Calculated properties

With r²SCAN+rVV10, we obtain for Hg2As3Cl (C2/c, no. 15) an electrons per atom (filled shells, Hg 5d) of 9.9, a band centre from the valence band top (filled shells, Hg 5d) of -6.50 eV, an electrons per atom (filled shells, As 4s) of 1.8, a band centre from the valence band top (filled shells, As 4s) of -10.57 eV, an electrons per atom (filled shells, As 4p) of 3.5 and an electrons per atom (filled shells, Cl 3p) of 5.7. With r2SCAN, we obtain for HfNi2Si3 (I4/mmm) a permittivity at 633 nm (ε1) of 8.7 and a permittivity at 633 nm (ε2) of 25. Calculations on LiCuF2 (lithium copper fluoride) (R-3m, no. 166) with HSE06 yield a calculated band gap of 3.62 eV. With r2SCAN, we obtain for the Ba-Zn-In compound BaZnIn3 (I4mm, no. 107) an interband ε2 (3 eV) of 14 and an interband ε2 (5 eV) of 4.2. Calculations on BaPdIrO6 (P312) with r2SCAN yield an elastic constant (C11) of 176 GPa, an elastic constant (C12) of 95.4 GPa, an elastic constant (C13) of 64.1 GPa, an elastic constant (C33) of 114 GPa, an elastic constant (C44) of 34.3 GPa and an elastic constant (C15) of -13.1 GPa. With r2SCAN, we obtain for La3ScAl8 (P3m1) an interband ε2 (0.5 eV) of 85, an interband ε2 (0.75 eV) of 51, an interband ε2 (1 eV) of 40, an interband ε2 (1.25 eV) of 35, an interband ε2 (1.5 eV) of 31 and an interband ε2 (2 eV) of 31. With r2SCAN, we obtain for MnCo5Ga2 (I4/mmm) a site moments (Mn) of 3.26 μB and a site moments (Ga) of -0.06 μB. Calculations on the Y-Ni-Ga compound YNi2Ga3 (P6/mmm, no. 191) with r2SCAN yield a mean Bader basin volume (Y) of 15.3 Å³, a mean Bader basin volume (Ni) of 14.7 Å³ and a mean Bader basin volume (Ga) of 16.0 Å³. Calculations on CdInBr3 (Pnma) with r²SCAN+rVV10 yield an elastic constant (C44) of 11.4 GPa, an elastic constant (C55) of 10.3 GPa and an elastic constant (C66) of 16.6 GPa. With r2SCAN, we obtain for LaIrPtP2 (P4/nmm) a reflectance (450 nm) of 36 %, a reflectance (550 nm) of 38 %, a reflectance (633 nm) of 40 % and a reflectance (650 nm) of 41 %. With r2SCAN, we obtain for Cu2AsTeSe2 (Cmc2_1, no. 36) a states at the Fermi level of 0.55 per eV per atom. Calculations on the Mg-Pt-Sn compound Mg2Pt9Sn (P4/mmm, no. 123) with r2SCAN yield a states at the Fermi level of 0.74 per eV per atom. With r2SCAN, we obtain for Ba5Ca2 (I4/mmm) a density of 3.06 g/cm³. Calculations on Ta4Nb2Mo (P-1) with r2SCAN yield a width of hyperbolic range of 0.00 eV and a mean interband ε2 from 800 to 2500 nm of 29. Calculations on GaVO3 (gallium vanadium oxide) (P6_3/mmc, no. 194) with r²SCAN+U yield an electron density of states mass of 2.5 m_e, an effective density of conduction states at 300 K of 9.9e+19 per cm³, a distance to the next conduction band of its spin of 0.15 eV, a distance to the conduction bottom of the other spin of 0.56 eV, a hole mass of 4.1 m_e and a hole density of states mass of 8.3 m_e. Calculations on perovskite CaIrO3 with HSE06 yield an electron mass in the lightest direction of 0.29 m_e, an electron mass in the heaviest direction of 1.1 m_e, an electron density of states mass of 1.0 m_e, an effective density of conduction states at 300 K of 2.6e+19 per cm³, a hole mass of 1.5 m_e and a hole mass in the lightest direction of 1.1 m_e.